First-principles data

wurtzite cadmium oxide (P6_3mc) by PBE0 -> theoretical smallest direct gap 1.758 eV [observed: CdO (Fm-3m): smallest direct gap 2.28 eV]
ordered Ga0.75Al0.25P0.5As0.5 (P3m1), under uniaxial strain of +0.8% in the [1-100] direction by HSE06 -> theoretical smallest direct gap 1.783 eV
ZnMoO4 (zinc molybdate) (P2/c) by LDA+U -> theoretical smallest direct gap 2.742 eV [observed: band gap 3.22 eV (wolframite)]
Li2InGaS4 (I-4) by SCAN -> theoretical smallest direct gap 3.047 eV
Ti2SnS5Se (P3m1) by r²SCAN+D3(BJ) (remark: doubtful: the gap is so narrow that the bands may be crossed or inverted) -> theoretical smallest direct gap 0.203 eV
K2BaTa2O7 (I4/mmm), at 4 GPa by optB88-vdW -> theoretical smallest direct gap 2.578 eV
LaBrI2 (Cmcm), +3% isotropic strain within the (010) plane by r²SCAN+D3(BJ) -> theoretical smallest direct gap 2.872 eV
Sn2PtSSe5 (P3m1), at 2 GPa by B3LYP -> theoretical smallest direct gap 1.947 eV